Simulation summary

transition-state theory on rev-vdW-DF2//r2SCAN+rVV10 gives tricarbonyl(trimethylenemethane)ruthenium adsorbed on (0001) face of ruthenium with atomic oxygen adsorbed in one of every four hcp hollows (2×2 periodicity) (1.01 nm² cell) (remark: not checked against measurements) an Arrhenius activation energy of molecular desorption at 250 °C of 2.76 eV, a common logarithm of k_des in s⁻¹ for the molecularly adsorbed species leaving intact at 150 °C of -12.2, a common logarithm of k_des in s⁻¹ for the molecularly adsorbed species leaving intact at 250 °C of -5.9, a common logarithm of k_des in s⁻¹ for the molecularly adsorbed species leaving intact at 350 °C of -1.6 and a common logarithm of k_des in s⁻¹ for the molecularly adsorbed species leaving intact at 450 °C of 1.4.